Simulation summary

TiN (100), bare, reaction Mo(NtBu)2(NMe2)2 → Mo(NtBu)2(NMe2)* + NMe2* (Mo(NtBu)2(NMe2)2 = bis(tert-butylimido)bis(dimethylamido)molybdenum) at a full inhibitor layer of trimethoxy(propyl)silane (bound by Si(nPr)(OMe)3 → SiC5H13O2* + CH3O*; 1.7 per nm²), 1.78 nm² of surface per supercell by r²SCAN+rVV10 (remark: its electronic state is in doubt) -> d(Mo–N) of the reacting pair at the TS 2.84 Å, d(N–Ti) of the reacting pair at the TS 2.25 Å
wurtzite GaN (P6_3mc), nitrogen on the gallium site, charge +1, spin 1/2, about C3v symmetry, nucleus: Ga with 4 N at 1.93 to 1.94 Å, 4.9 Å from the atom with the most spin by DD-PBE0 on HSE06 geometries -> ⁶⁹Ga nuclear quadrupole coupling eQV_zz/h 5.44 MHz, integrated spin magnetization in the atom's Voronoi volume 0.001 electrons
gas-phase reaction GaHI2 → GaHI + I by CCSD(T)//PBE0-D3(BJ) (remark: not checked against measurements) -> bond dissociation enthalpy, ΔH_298 297.3 kJ mol⁻¹
HfAl (Cmcm), V_Hf-V_Al divacancy by PBEsol (remark: the same calculation in r2SCAN missed its lab check on diffusion in compounds; a lower path may exist) -> energy barrier for migration in the a direction, Em 0.68 eV, total activation enthalpy of diffusion along [100], ΔHf + ΔHm, at stoichiometry and 300 °C 5.26 eV, migration energy Em (∥ b) 2.22 eV, E_f + Em for diffusion along [010], stoichiometric crystal at 300 °C 6.80 eV, migration energy Em (∥ c) 0.78 eV, activation energy for diffusion along c (formation + migration), stoichiometric crystal at 300 °C 5.37 eV
gaseous CoCl2, 10 Pa in N2 diluent (100 Pa) by unimolecular rate theory on r²SCAN-D4//PBE0-D3(BJ) (remark: the same calculation in ωB97M-V missed its lab check on main-group rates; faster routes may be missing) -> log10(k_max / s⁻¹) for total one-step unimolecular decomposition at 100 °C, with k_max an upper bound -51.0, log10(k_max / s⁻¹) for total one-step unimolecular decomposition at 200 °C, with k_max an upper bound -36.7, log10(k_max / s⁻¹) for total one-step unimolecular decomposition at 300 °C, with k_max an upper bound -27.6, log10(k_max / s⁻¹) for total one-step unimolecular decomposition at 400 °C, with k_max an upper bound -21.7
neutral Na atom interacting with a neutral Si atom in vacuum, zero of energy at infinitely separated atoms, lowest electronic state obtained by scalar-relativistic LDA (remark: not checked against measurements) -> E_int at R = 0.1 Å 11437.5 eV, E_int at R = 0.125 Å 8028.9 eV, E_int at R = 0.15 Å 5929.7 eV, E_int at R = 0.2 Å 3523.3 eV, E_int at R = 0.25 Å 2225.5 eV, E_int at R = 0.3 Å 1472.2 eV
La2RhIn8 (P4/mmm), DFT-r2SCAN optimised crystal structure by PBEsol + Boltzmann transport with a constant mean free path (remark: not checked against measurements) -> transverse ordinary magnetoresistance Δρ/ρ0 (three-axis mean, B × mean free path = 100 T·nm) 3.8 %, transverse ordinary magnetoresistance Δρ/ρ0 (three-axis mean, B × mean free path = 1000 T·nm) 73 %, orbital Δρ∥/ρ0 averaged over three axes at Bℓ = 100 T·nm 1.7 %, orbital Δρ∥/ρ0 averaged over three axes at Bℓ = 1000 T·nm 24 %
Ta on B's site in free-standing monolayer h-BN by r²SCAN+rVV10 (remark: depends on the cell's size; not checked against measurements) -> ΔEf(D⁰) with bcc Ta and α-B reservoirs 6.47 eV
wurtzite BeO, hafnium on the beryllium site, charge state +2, free-carrier scattering neglected, defect concentration 1 × 10²⁰ cm⁻³ by r²SCAN + T-matrix and Boltzmann transport (remark: this method missed its lab check on dopants that give free carriers; the defect's scattering is probably a little low; rough, as an atom is too loosely held to be harmonic) -> mean phonon scattering rate at 3 THz due solely to defect-induced IFC changes 4.5 ns⁻¹, mean phonon scattering rate at 4 THz due solely to defect-induced IFC changes 19 ns⁻¹, mean phonon scattering rate at 6 THz due solely to defect-induced IFC changes 220 ns⁻¹, mean phonon scattering rate at 8 THz due solely to defect-induced IFC changes 220 ns⁻¹, mean phonon scattering rate at 12 THz due solely to defect-induced IFC changes 110 ns⁻¹, mean phonon scattering rate at 16 THz due solely to defect-induced IFC changes 130 ns⁻¹
amorphous InGaZnO4 generated with a cooling rate of 3 K/ps, Ga atom (bonded to 4 O; 2.72 Å from the defect) at interstitial H (charge -1; as H on metal; nearest metals In at 1.8 Å, Ga at 2.7 Å, Zn at 2.9 Å, Ga at 2.9 Å and In at 2.9 Å) by r2SCAN (remark: such values missed their lab check; a learned potential made the glass; usually not the lowest form at this charge; includes a lasting rearrangement of the glass) -> ⁷¹Ga quadrupolar coupling constant C_Q 31.3 MHz, electric field gradient asymmetry parameter 0.12
gas-phase abstraction Co(tmeda)Cl2 + CH3 → Co(tmeda)Cl + CH3Cl, tmeda: tetramethylethylenediamine by transition-state theory with Eckart tunneling on PBE0-D3(BJ)//ωB97X-D3(BJ) (remark: not checked against measurements) -> log10 of the high-pressure-limit rate constant (cm³ molecule⁻¹ s⁻¹) at 100 °C -27.1, log10 of the high-pressure-limit rate constant (cm³ molecule⁻¹ s⁻¹) at 200 °C -24.4, log10 of the high-pressure-limit rate constant (cm³ molecule⁻¹ s⁻¹) at 300 °C -22.6, log10 of the high-pressure-limit rate constant (cm³ molecule⁻¹ s⁻¹) at 400 °C -21.3
missing O atom with H added, near the boundary of amorphous HfO2 on amorphous InGa3Zn2O8, at a depth of 1.4 Å in amorphous InGa3Zn2O8 from interface 1 by HSE06 (remark: one site in one model; includes a wider rearrangement of the stack; a lower structure may be missing; the passivant doesn't stay bonded at the defect; its depth differs with its charge; not checked against measurements) -> defect passivation energy, H2 molecule reference, mid-gap Fermi level of amorphous InGa3Zn2O8 (negative = energy released) -1.76 eV
PtAl (P2_13), free-standing (100) slab, 0.49 nm thick,, slab of 4 atomic layers ending in Al/Pt on each side, both truncated 0.92 Å above the next Al/Pt plane, 300 K, current flow along the in-plane <100> axis of higher conductance, resolved by atomic-sphere projection by r2SCAN -> layer-resolved ballistic conductance fraction (layer 1 from the top, mixed Al–Pt plane) 25.9 %, layer-resolved ballistic conductance fraction (layer 2 from the top, mixed Al–Pt plane) 24.1 %, layer-resolved ballistic conductance fraction (layer 3 from the top, mixed Al–Pt plane) 23.7 %, layer-resolved ballistic conductance fraction (layer 4 from the top, mixed Al–Pt plane) 26.4 %
gas-phase DEA pathway from Fe(OAc)2 to the fragment anion OAc⁻ and its neutral counterpart Fe(OAc) by PBE0-D3(BJ)//ωB97X-D3(BJ) (remark: not checked against measurements; a ground state's spin is unsure) -> thermodynamic threshold (T = 0 K) 1.66 eV
gas-phase dissociation InH2(NHtBu) → InH2 + NHtBu by B2GP-PLYP-D3(BJ)//ωB97X-D3(BJ) (remark: not checked against measurements) -> BDE at 0 K 3.09 eV
solid Al(C12H22N3)(Me)2 (C12H22N3 has SMILES CN(C)Cc1ccc(CNC(C)(C)C)[n-]1), molecular crystal, space group P21/c, Z = 4 in the primitive cell by r²SCAN+rVV10//rev-vdW-DF2 (remark: the same calculation in rev-vdW-DF2 missed its lab check on differences between like compounds) -> E_sub (no ZPE or thermal corrections) 132.2 kJ mol⁻¹, sublimation enthalpy at 298 K from the static energy with a −2RT correction 127.3 kJ mol⁻¹